Simulation summary

V3Ga2N [#213] / r²SCAN+rVV10 / density 7.27 g/cm³ / energy above competing phases -4 meV/atom / cohesive energy 5.01 eV/atom / states at Fermi level 0.45 per eV per atom; vs measured: density 7.01 g/cm³ (cubic, calculated from X-ray cell)
AgAuS2 [C2/m] / vdW-DF3-opt2 / density 7.58 g/cm³ / energy above competing phases -4 meV/atom
BaSBr [#14] / r²SCAN / density 4.12 g/cm³ / energy above competing phases 94 meV/atom / cohesive energy 4.12 eV/atom
Zr4AlN2 [P63/mmc] / r²SCAN / density 6.07 g/cm³ / energy above competing phases 80 meV/atom / cohesive energy 6.39 eV/atom / states at Fermi level 0.57 per eV per atom
AcGaO3 [#221] / r²SCAN / density 9.33 g/cm³ / energy above competing phases -43 meV/atom / cohesive energy 5.94 eV/atom
Hg6Cd [#123] / r²SCAN / density 11.51 g/cm³ / cohesive energy 0.51 eV/atom / states at Fermi level 0.26 per eV per atom
PdCuZn3 [#62] / r²SCAN / density 9.09 g/cm³ / energy above competing phases 15 meV/atom / cohesive energy 2.78 eV/atom / states at Fermi level 0.26 per eV per atom
Bi14CrO24 [#1] / r²SCAN / density 8.53 g/cm³ / energy above competing phases -2 meV/atom / cohesive energy 4.03 eV/atom
Zr4MnCu [#97] / r²SCAN / density 6.81 g/cm³ / energy above competing phases 55 meV/atom / cohesive energy 5.03 eV/atom / states at Fermi level 1.13 per eV per atom
MnIr7 [#225] / r²SCAN / density 20.61 g/cm³ / cohesive energy 6.78 eV/atom
zircon-type praseodymium orthovanadate / r²SCAN / density 4.77 g/cm³ / energy above competing phases -257 meV/atom; vs measured: density 4820 kg/m³
Bi2SnSe4 [#166] / r²SCAN+rVV10 / density 7.11 g/cm³ / energy above competing phases 10 meV/atom / cohesive energy 3.21 eV/atom
NbSe5 [#12] / rev-vdW-DF2 / density 6.00 g/cm³ / energy above competing phases 55 meV/atom / states at Fermi level 0.33 per eV per atom
delafossite YCuO2 [#166] / r²SCAN / density 5.00 g/cm³ / energy above competing phases 21 meV/atom / cohesive energy 6.00 eV/atom
Mn3Ni [#194] / r²SCAN / density 7.16 g/cm³ / energy above competing phases 23 meV/atom / cohesive energy 3.71 eV/atom / states at Fermi level 0.43 per eV per atom
Sr2Pb(AsO4)2 [R-3m] / r²SCAN / density 6.01 g/cm³ / energy above competing phases 5 meV/atom / cohesive energy 4.84 eV/atom
TaWB [#63] / r²SCAN / density 16.22 g/cm³ / energy above competing phases 21 meV/atom / cohesive energy 7.96 eV/atom / states at Fermi level 0.29 per eV per atom
DyBiTe [#129] / r²SCAN+rVV10 / density 9.46 g/cm³ / energy above competing phases -19 meV/atom / states at Fermi level 0.12 per eV per atom
La2Pd3In4 [Pnma] / r²SCAN / density 8.47 g/cm³ / energy above competing phases -12 meV/atom / cohesive energy 4.11 eV/atom / states at Fermi level 0.43 per eV per atom
Y2Rh2In [#71] / r²SCAN / density 7.79 g/cm³ / energy above competing phases 9 meV/atom / cohesive energy 5.15 eV/atom / states at Fermi level 0.56 per eV per atom
Ba2Bi2O5 [P21/c] / r²SCAN+rVV10 / density 7.79 g/cm³ / energy above competing phases -37 meV/atom / cohesive energy 4.80 eV/atom
Cu3VSe4 [P-43m] / PBEsol / density 5.54 g/cm³ / energy above competing phases -107 meV/atom
ilmenite-type sodium bismuthate / optB86b-vdW / density 6.37 g/cm³ / energy above competing phases -4 meV/atom; vs measured: density 6.5 g/cm³ (given as relative density)
CeAgAs2 [#129] / r²SCAN / density 7.72 g/cm³ / cohesive energy 4.03 eV/atom